compound & space group & system & theory & calculated photodiode band gap [eV] \\
\hline
monoclinic OsSbSe & P2₁/c & - & HSE06, with r2SCAN's spin-orbit correction & 1.69 \\
rhombohedral ScInSe₂ & R3̄m & - & HSE06, with r2SCAN's spin-orbit correction & 0.46 \\
inverse spinel Zn₂SnO₄ & P4₁22 & wavelength: 193, thickness: 2000, diameter: 50, bias: 3, gap: HSE06, bands: semilocal & HSE06, with r2SCAN's spin-orbit correction & 3.26 \\
skutterudite Co₂Ge₃S₃ & - & - & HSE06, with r2SCAN's spin-orbit correction & 1.19 \\